{"compound": "intermetallic Pd5Pt7", "space_group": "C2/m", "method": "HSE06", "theoretical energy gap [eV]": 0.00}
{"compound": "Pb10O4(BO3)3I3", "space_group": "Cc", "method": "HSE06", "theoretical energy gap [eV]": 3.30}
{"compound": "strontium calcium copper fluoride (SrCaCuF6)", "space_group": "P-31c", "method": "HSE06", "theoretical energy gap [eV]": 4.46}
{"compound": "Fr2NbAt6", "space_group": "I4/mmm", "method": "HSE06", "theoretical energy gap [eV]": 1.14}
{"compound": "CsNiTc2O8", "space_group": "P-1", "method": "HSE06", "theoretical energy gap [eV]": 0.00}
{"compound": "BaRh12P6", "space_group": "R-3m", "method": "r2SCAN", "theoretical energy gap [eV]": 0.00}
{"compound": "silver gold sulfide (AgAuS2)", "space_group": "C2/m", "method": "HSE06", "theoretical energy gap [eV]": 0.17}
{"compound": "PdP2O6", "space_group": "C2/c", "method": "HSE06", "theoretical energy gap [eV]": 3.90}